First-principles data

compound & symmetry & theory & net moment [μB/atom] \\
\hline
Cu1 Rh3 Sc4 & Im-3m, No. 229 & r²SCAN & 0.0 \\
Ga1 N27 Sc18 Y8 & P3m1, No. 156 & HSE06 & 0.0 \\
alpha-aluminum(III) oxide & R-3c, No. 167 & r2SCAN+rVV10 & 0.0 \\
As1 Sc1 Se1 & P4/nmm, No. 129 & r²SCAN & 0.0 \\
Cs2 S3 Si1 & C2/m, No. 12 & HSE06 & 0.0 \\
strontium dioxide (SrO2) & C2/c, No. 15 & r2SCAN+rVV10 & 0.0 \\
Bi8 Hf1 Lu7 O32 & I4, No. 79 & r²SCAN & 0.0 \\
C1 Os2 Si1 Th1 & Cmcm, No. 63 & r2SCAN+rVV10 & 0.0 \\